Computed values

When fcc Cu asymmetric Σ75 grain boundary (3 -4 0)/(2 -11 10) (52.2°) with interstitial F (site ranked 45 of 62 by stability with a machine-learned interatomic potential (1 = most stable), 1.04 solute atoms/nm²) is calculated with r2SCAN + Landauer transport (remark: this method missed its lab check on pure metals' clean boundaries; the solute changed the boundary's structure), the ΔRA relative to the clean boundary is 0.118 fΩ m², the RA product is 0.313 fΩ m², the R̄ is 26.8 % and the ballistic Landauer conductance per unit area is 0.8550 ×10¹⁵ S/m².